Computed values

- InGa5P3As3 (space group P3m1), Zn on the In site, sublattice concentration 1/4: r2SCAN substitution energy 0.0 eV
- Li2NiCuO4 (space group P2/m), Ag on the Ni site, sublattice concentration 1/4: BLYP (remark: doubtful: it includes the strain energy of another functional's geometry) substitution energy 3.5 eV
- RuB2 (space group Pmmn), Y on the Ru site, sublattice concentration 1/8: TM (remark: doubtful: it includes the strain energy of another functional's geometry) substitution energy 3.1 eV
- Ni (space group Fm-3m), Sc on a lattice site, sublattice concentration 1/27: PET-OMat-S (machine-learned potential) substitution energy -1.0 eV
- gamma-TiAl (space group P4/mmm), Cd substituting for Al, 1 in 16: TM (remark: doubtful: it includes the strain energy of another functional's geometry) substitution energy 1.0 eV
- WFeCo2 (space group P4/mmm), Cu substituting for Fe, 1 in 8: PBEsol substitution energy 0.7 eV
- Cd7ZnS5Se3 (space group P3m1), As on the Se site (site 1 of 3), sublattice concentration 1/9: r2SCAN substitution energy 2.1 eV
- Na2YBiTe4 (space group P2/m), Mg substituting for Bi, 1 in 4: optB88-vdW (remark: doubtful: it includes the strain energy of another functional's geometry) substitution energy -0.7 eV
- BeZn7Te8 (space group Amm2), Ga on the Zn site (site 2 of 4), sublattice concentration 1/14: HSE06 substitution energy 1.3 eV
- SnGe5SSe5 (space group Pm), Te on the Se site (site 5 of 5), sublattice concentration 1/10: HSE06 (remark: doubtful: it includes the strain energy of another functional's geometry) substitution energy 0.3 eV
- Al2TiO5 (space group Cmc2_1), Si on the Al site (site 1 of 2), sublattice concentration 1/12: r²SCAN+D3(BJ)-ATM substitution energy 2.1 eV
- La3Pd4Ge4 (space group C2/m), Ga substituting for Ge (5-fold site), 1 in 12: PBEsol substitution energy 0.2 eV
- alpha-AgGaO2 (space group R-3m), Br substituting for O, 1 in 14: PBEsol substitution energy 3.9 eV
- Hf3TiBi2P2 (space group P3m1), Sb on the Bi site (next to 6 Hf), sublattice concentration 1/8: LDA (remark: doubtful: it includes the strain energy of another functional's geometry) substitution energy -0.6 eV
- Pb2TiNbO6 (space group P4/mmm), Sn on the Pb site, sublattice concentration 1/8: LDA (remark: doubtful: it includes the strain energy of another functional's geometry) substitution energy 0.4 eV
- VMo7 (space group R-3m), Nb on the vanadium site, sublattice concentration 1/4: optPBE-vdW (remark: doubtful: it includes the strain energy of another functional's geometry) substitution energy 0.1 eV